non-crystalline In–Ga–Zn oxide with [In]:[Ga]:[Zn] = 1:2:1, In atom (neighbours O at 2.12, 2.15, 2.21, 2.22, 2.27 and 2.27 Å; nearest metal Ga at 2.99 Å; 4.83 Å from the defect) at an O vacancy (charge +1; the missing O was bonded to 2 Ga and 1 Zn; nearest metals Ga at 1.6 Å, Zn at 2.6 Å, Ga at 2.7 Å, Ga at 2.9 Å and Ga at 3.1 Å)
functional: r²SCAN
remark: a learned potential made the glass; this form is never the stable one in HSE06
s-projected atomic spin population (PAW sphere): 0.002 electrons
p-orbital spin population in the atom's PAW sphere: 0.001 electrons
l = 2 spin population in the atom's PAW augmentation sphere: 0.001 electrons